Calculated properties

orthorhombic HfTiGe2O8 (space group Imm2, #44), neutral Ge vacancy (site 1 of 2), 24-atom supercell | r²SCAN (remark: doubtful) | cell spin magnetic moment 1.945 μ_B
hexagonal MoPt3 (space group P6_3/mmc, #194) | GGA-PBEsol | cell volume per atom 15.0 A^3/atom
(110)-oriented monoclinic Sc4Te4Se surface (space group C2/m, #12), 11.3 Å slab | r2SCAN+SOC | density of states within about 0.2 eV of the Fermi energy 0.546 states/eV per atom
orthorhombic ZnSiSbAs (space group I2_12_12_1, #24) | GGA-PBEsol | cell volume per atom 24.1 A^3/atom